Calculated properties

We ran HSE06 on PbAg2SrS4 [No. 23] (with the lattice vectors of SrAg2GeS4) (remark: without LO-TO splitting) and found that its highest Γ-point phonon frequency is 334 cm-1.